Computed values

adsorbate-free Cu (111) facet, Ge atom (bonded to 4 F, and to Cu of the surface) of intact adsorbed GeF4, coverage 1.14 × 10¹⁴ cm⁻²; r²SCAN+rVV10 (remark: at best metastable, as a reacted form is lower); smallest bond length d(Ge–F): 1.71 Å; maximum bond distance r_max(Ge–F): 1.97 Å; r(Ge_ads–Cu_surf): 2.31 Å; height along the surface normal, measured from the adsorbate-free slab's topmost heavy atom: 2.1 Å